{"formula": "4H-silicon carbide", "case": "Mo_i defect, 4H polytype, charge +2, spin 1, about Cs symmetry, nucleus: C with 4 Si at 1.85 to 1.89 Å, 4.02 Å from the atom with the most spin, mean of 2 alike", "xc": "r2SCAN on HSE06 geometries", "remark": "the ground state is unsure", "spin-up minus spin-down electron count in the atom's Voronoi cell [electrons]": 0.018}
{"formula": "wurtzite GaN", "sg": "P63mc", "case": "Cu on Ga's site, neutral, 2 unpaired electrons, averaged over directions", "xc": "HSE06 (partly with r2SCAN force constants) + T-matrix and Boltzmann transport", "remark": "the same calculation in r2SCAN missed its lab check; leaves out scattering by the defect's spin or reorientation; rough, as it's largely extrapolated to long waves; rough, as its electronic state depends on the k-points", "300 K lattice thermal conductivity at a defect density of 1E21 cm-3 [W m⁻¹ K⁻¹]": 34.6}
{"formula": "bare (0001) face of Ru", "case": "one impact of a neutral 25 eV Ar atom, perpendicular impact on a slab at 0 K, lateral offsets of 1.49 and 1.54 Å from two uppermost Ru atoms, depth positive below the highest host atom and negative above", "xc": "r2SCAN molecular dynamics", "remark": "one trajectory, not a mean", "increase in potential energy at t = 36.4 fs [eV]": 17.18, "increase in potential energy at t = 74.8 fs [eV]": 13.75, "increase in potential energy at t = 95.2 fs [eV]": 14.16, "increase in potential energy at t = 113.2 fs [eV]": 17.17, "increase in potential energy at t = 147.4 fs [eV]": 12.65, "increase in potential energy at t = 164.4 fs [eV]": 11.04}
{"formula": "aqueous oxidation of the Si(OH)F-Si back bond at an edge site of an H-capped Si10 cluster modelling silicon (100), by H2O2 with F⁻", "case": "3 additional explicit water molecules, 1 M preassociated etchant, stepwise oxidation", "xc": "LC-ωPBE-D3(BJ)/SMD//B3LYP-D4", "remark": "this method missed its lab check", "reactant-complex free energy at 25 °C, referenced to the free reactants [kJ/mol]": 7.7, "free energy of TS1 with respect to the isolated reactants at 25 °C (Si–O formation with 2 H transfers) [kJ/mol]": 37.4, "ΔGIM relative to the sum of the isolated reactants (adduct intermediate, T = 25 °C) [kJ/mol]": 23.0, "relative free energy ΔG of transition state 2 (3 H transfers accompanying Si–O formation and rupture of Si–Si and O–O) at 25 °C with the separated reactants taken as zero [kJ/mol]": 62.8, "G(product complex) − G(separated reactants) at 25 °C [kJ/mol]": -499.7}
{"formula": "Ga2O3 in the amorphous phase", "case": "O atom (bonded to 3 Ga at 1.84 to 1.96 Å), quenched structure 7, no defects", "xc": "LAK on r2SCAN geometries", "remark": "such values missed their lab check; a learned potential made the glass", "¹⁷O QCC (C_Q) [MHz]": 5.76}
{"formula": "α-Al2O3 (surface orientation (0001), no adsorbates)", "case": "ordered monolayer of the carboxylic acid C7HF5O2 (R-COOH → RCOO* + H*, R = pentafluorophenyl, H* on a surface anion), 2.56 × 10¹⁴ molecules/cm², 1 per cell", "xc": "r2SCAN+rVV10 on rev-vdW-DF2 geometries", "remark": "this kind of calculation missed its lab check; such changes were mostly too negative", "ΔΦ (vacuum level shift, no band bending) [eV]": 0.13}
{"formula": "a single Ni adatom on Zn(0001)", "xc": "PBEsol", "remark": "the same calculation in r2SCAN+rVV10 missed its lab check on metal adatoms; the adatom is partly embedded, or the surface buckles under it", "energy of adsorption from the free atom (negative for stable adsorption) [eV]": -3.420}
{"formula": "c-boron arsenide", "case": "Au_i defect", "xc": "HSE06", "nearest-neighbour Au–B distance, charge state +1 [Å]": 2.04, "nearest-neighbour Au–B distance, charge state 0 [Å]": 2.05, "nearest-neighbour Au–B distance, charge state -1 [Å]": 1.98}
{"formula": "S_O near the a-HfO2/monolayer MoS2 interface", "case": "1.4 Å deep in the a-HfO2 layer measured from interface 2, bonded to 3 Hf", "xc": "r2SCAN+rVV10", "remark": "one site in one model; the glass itself may hold the carrier; includes a wider rearrangement of the stack; its depth differs with its charge; the same calculation in HSE06 missed its lab check", "+4/+2 transition energy above the valence-band top of single-layer MoS2 [eV]": 0.36}
{"formula": "MoO2I2 on NH-precovered Mo(110) (10.7 NH/nm²)", "case": "periodic surface cell of 1.12 square nanometres", "xc": "RPBE//rev-vdW-DF2", "remark": "the same calculation in rev-vdW-DF2 missed its lab check on clean surfaces; the layer rearranges into a higher form than its reference, and a lower one may exist; it may split as it lands", "change in adsorption energy relative to the clean surface (positive = weaker binding) [eV]": 3.30}
{"formula": "Ti2AlN", "sg": "No. 194", "case": "Ta_Ti defect", "xc": "PBEsol on r2SCAN geometries", "remark": "not checked against measurements", "defect formation energy of dissolved Ta, chemical potentials fixed by bulk Ta and bulk Ti [eV]": 0.90}
{"formula": "zinc on the indium site with added hydrogen near the interface of a-HfO2 on a-In2O3", "case": "at a depth of 3.1 Å in amorphous In2O3 from interface 1", "xc": "r²SCAN", "remark": "one site in one model; the glass itself may hold the carrier; involves a charge at which the stack's own anions bond to each other; its depth differs with its charge; the same calculation in HSE06 missed its lab check", "thermodynamic charge-state transition energy (+2/0) measured from the valence band top of amorphous In2O3 [eV]": 0.48}